{"formula": "Sc5InN6", "sg": "Pmmm", "xc": "PET-OMAD-S (machine-learned potential)", "arithmetic mean of the Voigt and Reuss shear moduli [GPa]": 139.4, "Hill-averaged Young's modulus [GPa]": 338.2, "polycrystalline Poisson's ratio ν (Hill average)": 0.213, "aggregate compressional wave velocity V_P [km/s]": 8.614, "isotropic aggregate V_S [km/s]": 5.202, "Debye characteristic temperature from elastic data [K]": 761.2}
{"formula": "Ga4PAsSb2", "sg": "Pmm2", "xc": "SevenNet-0+D3(BJ) (machine-learned potential)", "bulk modulus [GPa]": 57}
{"formula": "ZrNbWAl9", "sg": "Fmm2", "xc": "PET-OMAD-S (machine-learned potential)", "remark": "without LO-TO splitting", "maximum zone-center phonon frequency (no LO-TO splitting) [cm-1]": 372}
{"formula": "YPd2AlGa2", "sg": "P-3m1", "xc": "PBEsol", "C33 [GPa]": 124.4, "C44 [GPa]": 45.00, "ħω_p (directional average) [eV]": 5.436, "Drude ħω_p (ab-plane component) [eV]": 5.704, "intraband plasma energy for polarisation parallel to the c axis [eV]": 4.857, "directionally averaged resistivity–mean free path product [10⁻¹⁶ Ω m²]": 11.13}